First-principles data

monoclinic Ge2IrNi (space group P2_1/m)
functional: PBEsol
DOS near EF (about ±0.2 eV): 0.353 states/eV per atom

orthorhombic Al6Co6Ti (space group Immm), +2% biaxial strain in the (001) plane, other dimensions held
functional: PBEsol
DOS near EF (about ±0.4 eV): 1.095 states/eV per atom
spin polarisation near the Fermi level: -36.69 %
largest local magnetic moment (spin contribution): 0.772 μB
strain energy: 10.98 meV per atom
mean in-plane normal stress in the tension-positive convention: 6.723 GPa

tetragonal PbY2 (space group P4/nmm), on the lattice of Y2Sb
functional: HSE06
bulk elastic modulus: 72 GPa

trigonal ordered Hf0.5Zr0.5Co2 (space group P-3m1)
functional: HISS
remark: doubtful: the cell isn't fully relaxed
DOS near EF (about ±0.4 eV): 0.360 states/eV per atom
spin polarisation near the Fermi level: 11.73 %
largest local magnetic moment (spin contribution): 1.806 μB